DFT results

SiO₂(101) (α-cristobalite, single SiOH: 4.9 nm⁻²), O atom (in C4H13N2OSi; bonded to H and Si; accepting an H bond from O, donating an H bond to O) of the adsorbed product of the step O-SiH(NMe2)2* + H2O2 → O-Si(NMe2)2(OH)* + H2O (earlier: SiH(NMe2)3 binds at O-H and loses NMe2 as HNMe2), adsorbate coverage of 0.61 per nm²
functional: r2SCAN ΔSCF on r2SCAN+rVV10 geometries
remark: its lab check passed, but had no case like this; the product may have lower forms
core-level O 1s binding energy (from the vacuum level of the adsorbate-free surface, calibrated to one measured line): 538.54 eV
core-level O 1s binding-energy shift (relative to the substrate's own line): 0.56 eV
initial-state part of the O 1s shift (relative to the substrate's own line): 0.26 eV
final-state (screening) part of the O 1s shift (relative to the substrate's own line): 0.30 eV

bare (1̄11) surface of monoclinic HfO₂, O atom (in C4H9O; bonded to C, and to Hf of the surface) of reacted tBuOH (split into C4H9O (on Hf) and H (on O)), adsorbate coverage of 0.76 per nm²
functional: HSE06 ΔSCF on r2SCAN+rVV10 geometries
remark: its lab check passed, but had no case like this; other products may be lower
core-level O 1s binding energy (from the vacuum level of the adsorbate-free surface, calibrated to one measured line): 535.53 eV
core-level O 1s binding-energy shift (relative to the substrate's own line): 0.04 eV